First-principles data

Formula & Space group & Method & Formation energy [eV/atom] & experiment \\
\hline
NaCuHf$_2$Se$_5$ & Cmcm & r²SCAN+rVV10 & -1.33 & - \\
CsUTaO$_6$ & Imma & r²SCAN & -3.09 & - \\
C$_7$H$_2$NBr$_3$ & P2$_1$/m & r²SCAN+rVV10 & 0.18 & - \\
Co$_2$VO$_5$ & Cc & r²SCAN & -1.79 & - \\
CNCl$_3$ & Cmc2$_1$ & r²SCAN+D4 & 0.03 & - \\
D022-TiGa$_3$ & - & r²SCAN & -0.40 & - \\
BaZn$_3$P$_3$ & Pm-3n & r²SCAN & -0.63 & - \\
strontium metatantalate & Pnma & r²SCAN+rVV10 & -3.34 & - \\
Na$_2$PbP$_4$O$_{12}$ & Cmme & r²SCAN & -2.27 & - \\
Rb$_2$LiAlF$_6$ & P-3m1 & r²SCAN0 & -3.53 & - \\
SrCaPb & R-3m & r²SCAN & -0.69 & - \\
Ge$_5$As$_4$ & C2/m & r²SCAN & -0.03 & - \\
MnTiCl$_4$ & Imma & r²SCAN+U & -1.75 & - \\
HT-CuCN & R3m & r²SCAN & 0.35 & CuCN (phase not stated): formation enthalpy 96.2 kJ/mol (298 K) \\
S2O3Cl4 & P-1 & r²SCAN+D4 & -0.71 & - \\
AgGa$_2$S$_3$I & Cm & r²SCAN+rVV10 & -0.64 & - \\
Ba2GdBiO6 & R-3 & PBE & -2.39 & - \\
Li$_5$PdSb$_2$ & Pn-3m & r²SCAN & -0.67 & - \\
BiHgS$_2$Cl & P2$_1$/m & LDA & -0.48 & - \\
antimony telluride & Cmcm & rev-vdW-DF2 & 0.02 & Sb2Te3 (rhombohedral, R-3m): formation enthalpy -56.5 kJ/mol (298 K) \\
AgBiP2Se6 & P-31c & r²SCAN+rVV10 & -0.24 & - \\
CaCu5-type LaCu$_5$ & - & r²SCAN & -0.14 & formation enthalpy -75.7 kJ/mol, or -0.131 eV/atom (298 K) \\
RuClF4 & C2/m & r²SCAN+rVV10 & -1.65 & - \\
Ba$_3$Nb$_2$O$_8$ & C2 & r²SCAN & -3.16 & - \\